First-principles data

[HSE06 hybrid DFT] Pb3O4 (space group Pbam), Co substituting for Pb (site 1 of 2), 1 in 12: theoretical largest gap near EF = 1.545 eV, theoretical HOMO-LUMO energy gap ΔEHL = 1.545 eV, total magnetization of the cell = 1 μ_B, largest on-site spin moment = 1.158 μ_B [lab value: undoped Pb3O4 (red lead, P42/mbc): band gap 2.14 eV]
[r2SCAN meta-GGA] tetragonal Ti2Ga3 (space group P4/m, #83), (110) facet, 17.6 Å slab: work function = 3.74 eV
[HSE06 hybrid DFT] rhombohedral PdAuIn (space group R-3m, #166), (11-20) facet, 8.8 Å slab: theoretical electronic band gap = 0.00 eV
[r2SCAN meta-GGA] tetragonal Sr4Ni2Pt6Si7Ge (space group I-42m, #121): mass density = 8.788 g/cm3, avg. NN distance rNN = 2.602 Å, lattice constant a = 6.027 Å, c = 19.85 Å, mean interatomic distance between silicon and its 4 nearest neighbouring atoms = 2.450 Å, mean interatomic distance between germanium and its 4 nearest neighbouring atoms = 2.520 Å
[DFT (PBEsol)] hexagonal Zr5Pb3Sb (space group P6_3/mcm, #193), neutral Pb_{Zr} (8-fold site), 36-atom supercell, elemental reference states: E_form = 2.32 eV
[r2SCAN meta-GGA] hexagonal Ti2GaN (space group P6_3/mmc, #194), Ru_{Ga}, 1/8 substitution: N(E) within ~0.4 eV of EF = 0.418 states/eV per atom
[DFT (PBEsol)] orthorhombic Ti2NbCo3 (space group Imma, #74), neutral Ti_{Nb}, supercell size: 24 atoms: N(E) within ~0.4 eV of EF = 0.885 states/eV per atom
[r2SCAN meta-GGA] tetragonal NbRu3Co2Al4 (space group P4mm, #99): c33 = 364.1 GPa, c44 = 105.9 GPa, Poisson's ratio νH in the Hill approximation = 0.276, polycrystalline longitudinal elastic wave velocity vl = 6.702 km/s, transverse acoustic velocity vT in polycrystalline form = 3.728 km/s, elastic-constant Debye temperature TD = 523.3 K
[HSE12] tetragonal SrIrBN (space group P4/nmm, #129), (100) facet, 16.9 Å slab (remark: doubtful: it includes the strain energy of another functional's geometry): specific surface energy = 1.55 J/m2
[DFT (PBEsol)] tetragonal VTaO4 (space group I4_1md, #109): N(E) within ~0.4 eV of EF = 0.355 states/eV per atom, spin polarisation in the vicinity of the Fermi level = 94.01 %, largest on-site spin moment = 1.496 μ_B
[DFT-LDA] Ge5SSe3Te (space group R3m), Sn substituting for Ge (next to 3 S), 1 in 20: substitution energy E_sub = -0.30 eV
[DFT (PBEsol)] cubic MnGa12 (space group Im-3, #204), Co_{Mn}, 1/4 substitution (remark: doubtful): substitution energy E_sub = -0.21 eV